DFT results

- Zn2Ge2As3P [C2]: G0W0 from r²SCAN (with r²SCAN's spin-orbit coupling added) computed least direct gap by G0W0 with spin-orbit coupling 1.31 eV, computed excess of the least direct gap over the band gap by G0W0 with spin-orbit coupling 0.00 eV
- TlSeS [C2/c]: G0W0 from r²SCAN (with r²SCAN's spin-orbit coupling added) computed least direct gap by G0W0 with spin-orbit coupling 1.53 eV, computed excess of the least direct gap over the band gap by G0W0 with spin-orbit coupling 0.09 eV
- CsSbO2 [C2/c]: G0W0 from r²SCAN (with r²SCAN's spin-orbit coupling added) computed least direct gap by G0W0 with spin-orbit coupling 4.41 eV, computed excess of the least direct gap over the band gap by G0W0 with spin-orbit coupling 0.00 eV
- SrLa2Te4 [I-42d]: G0W0 from r²SCAN (with r²SCAN's spin-orbit coupling added) computed least direct gap by G0W0 with spin-orbit coupling 2.03 eV, computed excess of the least direct gap over the band gap by G0W0 with spin-orbit coupling 0.00 eV
- BaLa2S4 (barium lanthanum sulfide) [I-42d]: G0W0 from r²SCAN (with r²SCAN's spin-orbit coupling added) computed least direct gap by G0W0 with spin-orbit coupling 3.52 eV, computed excess of the least direct gap over the band gap by G0W0 with spin-orbit coupling 0.01 eV
- Zn3Al2Te6 [R3]: G0W0 from r²SCAN (with r²SCAN's spin-orbit coupling added) computed least direct gap by G0W0 with spin-orbit coupling 2.73 eV, computed excess of the least direct gap over the band gap by G0W0 with spin-orbit coupling 0.04 eV
- Sr2MoO5 (strontium molybdenum oxide) [P1]: G0W0 from r²SCAN (with r²SCAN's spin-orbit coupling added) computed least direct gap by G0W0 with spin-orbit coupling 4.84 eV, computed excess of the least direct gap over the band gap by G0W0 with spin-orbit coupling 0.11 eV
- KAl2(PO4)2F·4H2O [Pba2]: G0W0 from r²SCAN computed least direct gap by G0W0 with spin-orbit coupling 8.92 eV, computed excess of the least direct gap over the band gap by G0W0 with spin-orbit coupling 0.02 eV